HfZrO4 (space group Pc), substitutional tantalum impurity at the hafnium site adjacent to an oxygen monovacancy, polar orthorhombic phase, Hf and Zr in alternate (001) planes, charge 0, spin 1/2, on the O site with 2 Hf and 2 Zr at a mean 2.19 Å, about C1 symmetry, nucleus: O with 1 Hf at 2.14 Å, 2 Zr at 2.15 to 2.21 Å and 1 Ta at 2.18 Å, 2.18 Å from the atom with the most spin by PBEsol on HSE06 geometries => ¹⁷O hyperfine coupling (Axx + Ayy + Azz)/3 1.34 MHz, anisotropic part b of the ¹⁷O hyperfine interaction (A∥ = a_iso + 2b) -2.73 MHz, ¹⁷O nuclear quadrupole coupling e²Qq/h -2.22 MHz, spin-up minus spin-down electron count in the atom's Voronoi cell 0.037 electrons
corundum (Al2O3), ruthenium interstitial defect, charge +1, spin 1/2, about Ci symmetry, nucleus: O with 4 Al at 1.85 to 1.99 Å, 4.69 Å from the atom with the most spin, mean of 2 alike by r²SCAN on HSE06 geometries (remark: in a test radical the isotropic part was over 25% off the all-electron value) => ¹⁷O hyperfine coupling (Axx + Ayy + Azz)/3 -5.46 MHz, anisotropic part b of the ¹⁷O hyperfine interaction (A∥ = a_iso + 2b) -0.64 MHz
monoclinic HfO2 (space group P2_1/c), substitutional scandium impurity at the hafnium site adjacent to a substitutional tungsten impurity at the hafnium site, charge 0, spin 1/2, about C1 symmetry, nucleus: O with 1 W at 1.92 Å and 2 Hf at 2.15 to 2.18 Å, 1.92 Å from the atom with the most spin by HSE06 hybrid DFT => ¹⁷O hyperfine coupling (Axx + Ayy + Azz)/3 3.53 MHz, anisotropic part b of the ¹⁷O hyperfine interaction (A∥ = a_iso + 2b) -5.76 MHz, spin-up minus spin-down electron count in the atom's Voronoi cell 0.030 electrons, Np↑ − Np↓ in the atom's PAW sphere 0.002 electrons
monoclinic ZrO2 (space group P2_1/c), substitutional carbon impurity at the oxygen site adjacent to a substitutional magnesium impurity at the zirconium site, charge -1, spin 1/2, on the O site with 3 Zr at a mean 2.09 Å, about C1 symmetry, nucleus: O with 3 Zr at 2.04 to 2.13 Å, 2.81 Å from the atom with the most spin by DD-PBE0 on HSE06 geometries (remark: this charge is never the stable one) => ¹⁷O hyperfine coupling (Axx + Ayy + Azz)/3 -4.36 MHz, anisotropic part b of the ¹⁷O hyperfine interaction (A∥ = a_iso + 2b) -1.40 MHz, spin-up minus spin-down electron count in the atom's Voronoi cell 0.008 electrons